{"formula": "monoclinic Co2PtPdSi4", "sg": "Pm", "case": "neutral point defect Si_Pd, cell size N_atoms = 32", "xc": "DFT-PBEsol", "density of states within about 0.4 eV of the Fermi energy [states/eV per atom]": 0.303}
{"formula": "cotunnite-type calcium hydride", "case": "(010) surface plane, 3.5 Å thick", "xc": "DFT-PBE", "electron affinity [eV]": 1.70}
{"formula": "Pb5S4Se", "sg": "R-3m", "case": "(11-20) surface, 4.3 Å film", "xc": "DFT-PBE", "mean nearest-neighbour distance [Å]": 2.740, "film thickness measured between the outermost atomic centers [Å]": 2.041, "shortest interatomic distance [Å]": 2.724}
{"formula": "cubic nickel diarsenide", "xc": "DFT-PBEsol", "bulk elastic modulus [GPa]": 134}